Simulation summary

Calculations on Mn2RuAl3 (P4/mmm) with r2SCAN (remark: doubtful) yield a lowest optical phonon frequency at Γ (imaginary shown as negative) of 142.7 1/cm.